DFT results

BP (F-43m) with Ge on 1.56% of the B sites (6.7×10²⁰ cm⁻³), periodic array of neutral dopants, at the undoped r2SCAN lattice, no spin-orbit coupling; HSE06 on r2SCAN geometries (remark: not checked against measurements); electron–dopant scattering potential (rms matrix element × cell volume) for states 0.69 Å⁻¹ apart and 0.04 eV from the band edge: 10 eV Å³
AlSb (F-43m) with Te on 6.25% of the Sb sites (1.1×10²¹ cm⁻³), periodic array of neutral dopants, at the undoped r2SCAN+rVV10 lattice, no spin-orbit coupling; TASK on r2SCAN geometries (remark: not checked against measurements); electron–dopant scattering potential (rms matrix element × cell volume) for states 1.02 Å⁻¹ apart and 0.02 eV from the band edge: 58 eV Å³
heavily Ge-doped diamond (Fd-3m, doping concentration 5.5 × 10²¹ cm⁻³, 3.12% of C lattice sites), periodic neutral impurities, r2SCAN lattice of the undoped host, spin-orbit coupling neglected; LAK on r2SCAN geometries (remark: not checked against measurements); electron–dopant scattering potential (rms matrix element × cell volume) for states 1.25 Å⁻¹ apart and 0.34 eV from the band edge: 24 eV Å³
β-Ga2O3 (C2/m) with Lu on 4.17% of the Ga sites (1.6×10²¹ cm⁻³), periodic array of neutral dopants, site beside 6 O, at the undoped r2SCAN lattice, site symmetry m, no spin-orbit coupling; LAK on r2SCAN geometries (remark: not checked against measurements); electron–dopant scattering potential (rms matrix element × cell volume) for states 0.67 Å⁻¹ apart and 1.21 eV from the band edge: 40 eV Å³